lutetium silver selenide (Lu$_5$AgSe$_8$) in P$\bar{1}$
functional: r2SCAN+rVV10
formation energy from the elements: -1.85 eV/atom

lanthanum rhodium platinum silicide (La$_2$RhPt$_4$Si$_3$) in Ibam
functional: DFT (r2SCAN)
formation energy from the elements: -1.16 eV/atom

potassium cobalt oxide (K$_2$Co$_3$O$_5$) in Pmmn
functional: r2SCAN+U
formation energy from the elements: -1.30 eV/atom

La$_4$AsP$_2$ in Cmc2$_1$
functional: DFT (r2SCAN)
formation energy from the elements: -1.54 eV/atom